{"compound": "Cd(C6H6PO2)Cl·H2O", "space_group": "C2/c, #15", "method": "r²SCAN+rVV10", "net magnetic moment μ [Bohr magnetons per atom]": 0.00}
{"compound": "YMgIr", "space_group": "Pnma", "method": "r²SCAN", "mean atomic volume [Å³ per atom]": 20.4}
{"compound": "LaSiH", "space_group": "Cmcm, #63", "method": "HSE", "enthalpy of formation [eV/atom]": -0.81}
{"compound": "C14 Co3Nb2Si", "method": "r²SCAN", "crystallographic density D_x [g/cc]": 8.61, "signed distance to the hull of all other phases (positive above) [meV/atom]": 35, "crystal binding energy relative to isolated atoms [eV/atom]": 5.62, "D(E_F) [per eV per atom]": 1.04}
{"compound": "Zr2AlN", "space_group": "P63/mmc", "method": "isotropic Eliashberg theory in r²SCAN", "superconducting critical temperature T_c (isotropic Migdal–Eliashberg, r2SCAN, with any spin–orbit coupling correction) [K]": 0.3}
{"compound": "AlCaGeH", "space_group": "P4/nmm, #129", "method": "r²SCAN with the gap of HSE06, with independent particles", "thin-film extinction coefficient (k) at λ = 193 nm": 2.11, "n_film(193 nm)": 0.85}
{"compound": "intermetallic Hf2NbIn(001)", "space_group": "Cmcm, #63", "method": "r²SCAN", "surface energy σ [J/m^2]": 1.85}
{"compound": "Sc3Si2 (scandium silicide)", "space_group": "P4/mbm, #127", "method": "r²SCAN+rVV10", "crystallographic density D_x [g/cc]": 3.29, "signed distance to the hull of all other phases (positive above) [meV/atom]": 54, "crystal binding energy relative to isolated atoms [eV/atom]": 5.24, "D(E_F) [per eV per atom]": 0.76}
{"compound": "GaPSe2S2(100)", "space_group": "C2, #5", "method": "r²SCAN+rVV10", "surface energy σ [J/m^2]": 0.47}
{"compound": "Gd2PdP2 (gadolinium palladium phosphide)", "space_group": "P6_3/mmc, #194", "method": "r²SCAN", "theoretical bandgap [eV]": 0.00}
{"compound": "ScAlO3 perovskite", "space_group": "Pnma", "method": "r²SCAN", "lattice thermal conductivity κ_a at 300 K from r2SCAN BTE calculations [W/(m·K)]": 11.62, "component of the lattice thermal conductivity tensor along b at 300 K (DFT-r2SCAN, BTE) [W/(m·K)]": 10.78, "c-axis lattice thermal conductivity at 300 K from the Boltzmann transport equation with r2SCAN [W/(m·K)]": 12.61, "Λ at κ_cum/κ_L = 0.5 (r2SCAN phonon BTE, 300 K) [nm]": 39.5, "Tr(κ_L)/3 of the isotopically pure material at 300 K (BTE, r2SCAN functional) [W/(m·K)]": 11.70, "proportion of heat-carrying phonon scattering due to four-phonon interactions in an r2SCAN BTE calculation at 300 K [%]": 7.1}
{"compound": "Sb3OS3", "space_group": "P6_3/m, #176", "method": "r²SCAN+rVV10", "net magnetic moment μ [Bohr magnetons per atom]": 0.00}